| formula | case | method | remark | result |
|---|---|---|---|---|
| near-interface Ga dangling bond with three N back-bonds at SiO2 on both polar faces of Al0.25Ga0.75N | 0.6 Å into the Al0.25Ga0.75N from interface 1, the metal face, (0001), of Al0.25Ga0.75N against SiO2, total charge 0, reaction: among the atoms of Ga• + H2S, a step that breaks Ga-O and S-H and forms Al-S, Ga-O and O-H | r2SCAN+rVV10 | one path at one site in one model; not checked against measurements | initial-state energy relative to the isolated neutral dangling bond and gas-phase H2S -0.71 eV; ΔE_FS vs. DB⁰ + H2S(g) -0.87 eV |
| As_2O≡Ga• centre near the interface of Al2O3 on cation-terminated In0.5Ga0.5As(001) | 0.5 Å into the In0.5Ga0.5As from interface 2, the lower cation-terminated (001) face of In0.5Ga0.5As against Al2O3, total charge 0, reaction: Ga• + H2S → Ga-SH + H | HISS | one path at one site in one model; the dangling bond's spin starts on another atom; the released atom ends up bonded, not free; not checked against measurements | initial-state energy relative to the isolated neutral dangling bond and gas-phase H2S -0.06 eV; apparent activation energy relative to the separated neutral dangling bond and gas-phase H2S 0.96 eV; ΔE_FS vs. DB⁰ + H2S(g) 0.89 eV |